DFT results

Q: What does diffusion Monte Carlo on cohesion (with LDA's fixed nodes) give for monoclinic RbSbO2 (C2/c)?
A: The DMC cohesive energy is 3.92 eV per atom.